[HSE06] CaCu6As2 (space group No. 123), neutral arsenic on the copper site (As_Cu) (12-fold site), 36-site supercell, all Δμ = 0 relative to the elemental phases (remark: doubtful: it includes the strain energy of another functional's geometry): defect formation energy = -0.59 eV
[PBEsol] MgZnSe2 (space group No. 8), neutral selenium vacancy defect (v_Se) (site 2 of 8), 32-site supercell, all Δμ = 0 relative to the elemental phases: defect formation energy = 3.65 eV
[HSE06+D3(BJ)] HfZrPtTe6 (space group No. 156), neutral tellurium vacancy defect (v_Te) (site 5 of 6), 36-site supercell, all Δμ = 0 relative to the elemental phases (remark: doubtful: it includes the strain energy of another functional's geometry): defect formation energy = 2.50 eV
[r2SCAN] K2PdF4 (space group No. 123), neutral fluorine vacancy defect (v_F), 28-site supercell, all Δμ = 0 relative to the elemental phases: defect formation energy = 4.14 eV
[r2SCAN] ScPt2Zn (space group P4/mmm), neutral Sc vacancy, 32-atom cell, from the pure elements: defect formation energy = 4.19 eV
[LDA] Sc4Ga3Si (space group Pmm2), neutral Sc vacancy (next to 3 Ga and 4 Si), 32-atom cell, from the pure elements (remark: doubtful: it includes the strain energy of another functional's geometry): defect formation energy = 3.66 eV
[PBEsol] Si5C2Sn3 (space group No. 8), neutral tin on the silicon site (Sn_Si) (next to 3 Si and 1 Sn), 30-site supercell, all Δμ = 0 relative to the elemental phases: defect formation energy = 0.26 eV
[r2SCAN] PtNiAl3 (space group No. 156), neutral aluminum vacancy defect (v_Al) (site 1 of 9), 45-site supercell, all Δμ = 0 relative to the elemental phases: defect formation energy = 3.46 eV